Computed values

## an extra Ni atom in hydrogenated amorphous silicon carbonitride (SiCN:H) with 39% H, mean over cells' lowest sites
HSE06 on r2SCAN geometries results
remark: not checked against measurements; the glass is a bond-switching model; charge or spin leaves the guest in some cells; an electronic state is unsure; this method may prefer other sites; inside a band
(3+/2+) defect level above the top of the valence band: -0.77 eV

## alpha-aluminum oxide, Al vacancy (V_Al), spin-polarized, total moment 2 μB at charge state +1 and 3 μB at charge state 0, not the lowest-energy structure but a metastable one at charge state +1
DD-r2SCAN results
remark: may be a broken-symmetry spin state; the spin is unsure
(+/0) defect level above the top of the valence band: 2.03 eV
(+/0) defect level below the bottom of the conduction band: 8.12 eV

## interstitial O in amorphous InGaZnO4, at a site where it rests at charge 0 as a peroxide ion, with O bonded to Zn at 2.05 Å, Ga at 2.07 Å, and O bonded to Ga at 1.95 Å, Zn at 2.10 Å, In at 2.28 Å
HSE results
remark: a learned potential made the glass; not checked against measurements, and a related check on crystals missed; one site in one model
(0/2-) defect level above the top of the valence band: 1.21 eV

## Mn atom at an interstitial site inside a suspended 2H-WS₂ monolayer
HSE results
remark: the same atoms are lower as another defect; such values missed their lab check
(-/2-) defect level above the top of the valence band: 2.66 eV
(-/2-) defect level below the bottom of the conduction band: -0.30 eV
charge-state transition energy E(-1/-2) on the absolute vacuum scale: -3.45 eV

## wurtzite AlN (P63mc), Sb on Al's site
r2SCAN with HSE06 band edges results
remark: an unsure finite-size correction; a charge may not be stable; the host's gap may be too narrow
(2+/+) defect level above the top of the valence band: 3.17 eV
(2+/+) defect level below the bottom of the conduction band: 2.42 eV

## zircon-type hafnium orthosilicate, O vacancy (V_O), M_tot = 0 μ_B at q = -2, M_tot = 1 μ_B at q = -3
DD-r2SCAN results
remark: the spin is unsure; a lower electronic state was found
(2-/3-) defect level above the top of the valence band: 7.51 eV
(2-/3-) defect level below the bottom of the conduction band: 1.08 eV

## a vacancy of Sn in free-standing monolayer SnS (puckered)
r2SCAN+rVV10 results
remark: an unsure charge correction; such values missed their lab check
(2+/0) defect level above the top of the valence band: -0.15 eV
(2+/0) defect level below the bottom of the conduction band: 2.02 eV
charge-state transition energy E(+2/0) on the absolute vacuum scale: -5.11 eV

## ZrSiO4 (I41/amd), Al on Si's site
DD-RSH-CAM results
remark: a lower state may be missing; the carriers may be the host's own; a charge may not be stable; this method missed its lab check
(+/0) defect level above the top of the valence band: 0.45 eV
(+/0) defect level below the bottom of the conduction band: 7.53 eV

## zinc-blende GeSi (F-43m), P on Ge's site
r2SCAN with HSE06 band edges results
remark: not converged with the cell's size; this method missed its lab check
(+/0) defect level above the top of the valence band: 1.03 eV
(+/0) defect level below the bottom of the conduction band: 0.06 eV

## beta-silicon nitride, Si-site In (In_Si)
DD-RSH-CAM results
remark: a lower state may be missing; the carriers may be the host's own; a charge may not be stable; this method missed its lab check
(-/3-) defect level above the top of the valence band: 6.31 eV
(-/3-) defect level below the bottom of the conduction band: 0.57 eV

## α-quartz SiO2 (P3221), interstitial Ir, net spin 2 μB at charge +1 and 1 μB at charge 0, in a metastable form at charge +1
DD-r2SCAN results
(+/0) defect level above the top of the valence band: 6.15 eV
(+/0) defect level below the bottom of the conduction band: 4.44 eV

## diamond (carbon), S at a substitutional site (S_C), most favourable atomic arrangement for each defect charge
DD-r2SCAN results
(+/0) defect level above the top of the valence band: 3.97 eV
d(ET − EV)/dp, +1/0 level: 2 meV/GPa
pressure coefficient of the energy separation from the (+1/0) level up to the CBM: 3 meV/GPa

## 3C-SiC (F-43m), Hf on C's site
r2SCAN with HSE06 band edges results
remark: spin-orbit coupling matters here, and is left out; less sure for a partly filled d or f shell; an unsure finite-size correction
(3+/2+) defect level above the top of the valence band: 0.37 eV
(3+/2+) defect level below the bottom of the conduction band: 1.86 eV

## substitutional chlorine on the sulfur sublattice of an unsupported 2H-MoS₂ monolayer at 2% tensile biaxial strain
r2SCAN+rVV10 results
remark: such values missed their lab check
(+/0) defect level above the top of the valence band: 0.83 eV
(+/0) defect level below the bottom of the conduction band: 0.47 eV
charge-state transition energy E(+1/0) on the absolute vacuum scale: -5.19 eV

## zinc-blende GaAs (F-43m), Nb on Ga's site
HSE results
remark: spin-orbit coupling matters here, and is left out; less sure for a partly filled d or f shell
(+/0) defect level above the top of the valence band: 0.27 eV
(+/0) defect level below the bottom of the conduction band: 1.09 eV

## gallium(III) nitride, Ni interstitial (Niᵢ)
DD-RSH-CAM results
remark: a lower state may be missing; less sure for a partly filled d or f shell; this method missed its lab check
(2+/+) defect level above the top of the valence band: 2.47 eV
(2+/+) defect level below the bottom of the conduction band: 1.16 eV

## Cu atom dissolved interstitially in amorphous Ge₂As₃Se₅, ensemble mean over amorphous models, lowest-energy site in each
r2SCAN+rVV10 on r2SCAN geometries results
remark: not checked against measurements; a learned potential made the glass; the guest binds to a flaw of the glass in some cells; charge or spin leaves the guest in some cells; inside a band
(2+/+) defect level above the top of the valence band: -0.27 eV

## Ga atom dissolved interstitially in amorphous Si₃N₄, ensemble mean over amorphous models, lowest-energy site in each
DD-PBE0 on r2SCAN geometries results
remark: not checked against measurements; a learned potential made the glass; the guest binds to a flaw of the glass in some cells
(3+/+) defect level above the top of the valence band: 1.70 eV

## an extra Cu atom in amorphous SiO2 with one OH group to six Si, mean over cells' lowest sites
r2SCAN+rVV10 on r2SCAN geometries results
remark: not checked against measurements; the glass is a bond-switching model
(2+/+) defect level above the top of the valence band: 0.53 eV
(+/-) defect level above the top of the valence band: 3.99 eV

## ferroelectric orthorhombic zirconium dioxide, Zn interstitial (Znᵢ)
G0W0 from r2SCAN + r2SCAN relaxation energies results
remark: a lower state may be missing; the host's gap may be too narrow; not converged with the cell's size; not checked against measurements
(2+/0) defect level above the top of the valence band: 4.27 eV

## zinc-blende GaP (F-43m), Au on Ga's site, net spin 3 μB at charge +1 and 2 μB at charge 0
HISS results
remark: the spin is unsure; this method missed its lab check
(+/0) defect level above the top of the valence band: 0.15 eV
(+/0) defect level below the bottom of the conduction band: 2.39 eV

## Hf-doped 2H-WSe₂ monolayer (free-standing) with Hf replacing W and a neighbouring adsorbed H atom
rev-vdW-DF2 results
remark: depends on the cell's size; the same atoms are lower as another defect; such values missed their lab check
(+/0) defect level above the top of the valence band: -0.24 eV
(+/0) defect level below the bottom of the conduction band: 1.84 eV
charge-state transition energy E(+1/0) on the absolute vacuum scale: -5.55 eV

## an extra Sr atom in organosilicate glass (SiCOH) with CH2 as a quarter of its bridges, mean over cells' lowest sites
PBEsol on r2SCAN geometries results
remark: not checked against measurements; the glass is a bond-switching model
(2+/0) defect level above the top of the valence band: 3.04 eV

## ferroelectric orthorhombic hafnia, Pd interstitial (Pdᵢ)
G0W0 from r2SCAN + r2SCAN relaxation energies results
remark: a lower state may be missing; less sure for a partly filled d or f shell; a charge may not be stable; the host's gap may be too narrow; not converged with the cell's size; not checked against measurements
(2-/3-) defect level above the top of the valence band: 5.80 eV
(3-/4-) defect level above the top of the valence band: 5.67 eV

## diamond cubic Si (Fd-3m), As on Si's site next to As on Si's site, in its lowest form at each charge
DD-r2SCAN results
remark: the pair may not be bound
(2+/+) defect level above the top of the valence band: 0.44 eV
d(ET − EV)/dp, +2/+1 level: 4 meV/GPa
pressure coefficient of the energy separation from the (+2/+1) level up to the CBM: -21 meV/GPa

## cubic yttria, Ag interstitial (Agᵢ)
HSE results
remark: a lower state may be missing; the carriers may be the host's own; less sure for a partly filled d or f shell; the host's gap may be too narrow; this method missed its lab check
(2+/+) defect level above the top of the valence band: 0.86 eV
(2+/+) defect level below the bottom of the conduction band: 4.79 eV

## monoclinic ScAl₇N₈ (Cm), N-site Cl (Cl_N), ordered compound, not a random alloy, Wyckoff site 2a, 4 × Al at d_avg = 1.94 Å
r2SCAN with HSE06 band edges + a polaron self-interaction correction results
remark: a charge may not be stable; the host's gap may be too narrow
(2+/+) defect level above the top of the valence band: 4.60 eV
(2+/+) defect level below the bottom of the conduction band: 0.75 eV

## an adatom of F on free-standing monolayer 2H-MoTe2
rev-vdW-DF2 results
remark: such values missed their lab check
(+/0) defect level above the top of the valence band: 0.20 eV
(+/0) defect level below the bottom of the conduction band: 0.91 eV
charge-state transition energy E(+1/0) on the absolute vacuum scale: -4.88 eV
(0/-) defect level above the top of the valence band: 0.36 eV
(0/-) defect level below the bottom of the conduction band: 0.75 eV
charge-state transition energy E(0/-1) on the absolute vacuum scale: -4.72 eV

## Ta3N5 (Cmcm), interstitial Ru
G0W0 from r2SCAN + r2SCAN relaxation energies results
remark: a lower state may be missing; less sure for a partly filled d or f shell; not converged with the cell's size; not checked against measurements
(4+/2+) defect level above the top of the valence band: 0.49 eV
(2+/+) defect level above the top of the valence band: 1.17 eV
(+/0) defect level above the top of the valence band: 1.70 eV

## single F atom adsorbed on free-standing pentagonal PdS₂ monolayer
dielectric-dependent range-separated hybrid r2SCAN results
remark: such values missed their lab check
(+/0) defect level above the top of the valence band: 1.08 eV
(+/0) defect level below the bottom of the conduction band: 1.68 eV
charge-state transition energy E(+1/0) on the absolute vacuum scale: -5.45 eV
(0/-) defect level above the top of the valence band: 1.67 eV
(0/-) defect level below the bottom of the conduction band: 1.09 eV
charge-state transition energy E(0/-1) on the absolute vacuum scale: -4.86 eV

## tantalum atom replacing hafnium in a free-standing 1T-HfSe₂ monolayer
dielectric-dependent range-separated hybrid r2SCAN results
remark: such values missed their lab check
(+/0) defect level above the top of the valence band: 1.10 eV
(+/0) defect level below the bottom of the conduction band: 0.96 eV
charge-state transition energy E(+1/0) on the absolute vacuum scale: -5.40 eV
(0/-) defect level above the top of the valence band: 1.57 eV
(0/-) defect level below the bottom of the conduction band: 0.49 eV
charge-state transition energy E(0/-1) on the absolute vacuum scale: -4.93 eV

## CuAu-ordered GaAlAs₂ (P4̄m2), Zn interstitial (Znᵢ), ordered alloy
G0W0 from r2SCAN + r2SCAN relaxation energies results
remark: a lower state may be missing; a charge may not be stable; not converged with the cell's size; not checked against measurements
(+/0) defect level above the top of the valence band: 1.36 eV